First-principles data

RPBE-D3//r2SCAN+rVV10 gives AlMe2(OiPr) adsorbed on Si(100)-(2×1), with one OH and one H on each dimer, and every OH on the same side of the row (non-dissociative adsorption, θ = 0.85 nm⁻²) (remark: not checked against measurements; counts from the monomer, though the vapour can be largely dimers) an adsorption energy (negative if bound) of -1.40 eV.

rev-vdW-DF2//r2SCAN+rVV10 gives adsorbed (CH3)3In on a bare GaAs(110) surface (non-dissociative adsorption, θ = 0.74 nm⁻²) (remark: the same calculation in r2SCAN+rVV10 missed its lab check; partly dissociated, with a bond stretched by over 18%; at best metastable, as a reacted form is lower in r2SCAN+rVV10) an adsorption energy (negative if bound) of -1.20 eV.